Simulation summary

CaCuO2 (space group P2_1/m, monoclinic) | DFT (r2SCAN) | volume 12.4 Å³/atom